Computed values

Q: What does PBEsol+SOC give for NiPt2Ag5 (space group Cmmm)?
A: The calculated band gap is 0.00 eV.

Q: What does HISS give for monoclinic Hf2 S3 Se1 (space group P21/m) (remark: doubtful)?
A: The mean electron mass is 0.56 electron masses.